Simulation summary

Ni$_7$In$_3$(1 0 0) in No. 12, d$_{slab}$ = 13.0 Å by r2SCAN+rVV10 => WF 4.46 eV
LaPt$_3$Al$_2$(1 1 0) in No. 63, d$_{slab}$ = 12.7 Å by DFT (PBEsol) => WF 3.86 eV
CaYAgAl in F-43m, (110) surface, 12.8 Å film by DFT-LDA => WF 3.58 eV
Sr$_2$IrGe(0 1 0) in No. 38, d$_{slab}$ = 11.8 Å by HSE06 hybrid DFT => WF 3.02 eV
VNi$_5$(1 1 0) in No. 12, d$_{slab}$ = 12.5 Å by HSE06 hybrid DFT => WF 4.72 eV
PtSn$_2$(0 0 1) in No. 14, d$_{slab}$ = 12.0 Å by HSE06 hybrid DFT => WF 4.36 eV
TaNiGe(0 0 1) in No. 62, d$_{slab}$ = 14.2 Å by r2SCAN+rVV10 => WF 4.42 eV
MgYPdAu(1 1 0) in No. 216, d$_{slab}$ = 11.9 Å by rMS-RPBEl => WF 3.21 eV
ScGeTe(1 0 0) in No. 129, d$_{slab}$ = 9.6 Å by AM05 => WF 4.24 eV
NiBiSe, film with its surfaces parallel to the (001) planes, roughly 9 Å in thickness, outermost Bi sites occupied by In by BEEF-vdW => WF 4.42 eV
rubidium copper trifluoride(1 0 0) in No. 140, d$_{slab}$ = 8.8 Å by r2SCAN meta-GGA => WF 6.04 eV
Ba$_2$In(0 1 0) in No. 62, d$_{slab}$ = 5.8 Å by DFT-LDA => WF 2.06 eV